At the hybrid DFT (HSE06) level, Ga substituting for Al in SrInAlGe2 (space group P3m1) (1 in 9) shows a substitutional energy of 0.19 eV.
According to DFT-PBEsol, $\mathrm{Sr_{Y}}$ in Y$_{2}$WO$_{6}$ (space group P4$_{2}$/mnm, tetragonal) (1 in 8) (remark: doubtful) has a substitutional energy of 4.14 eV.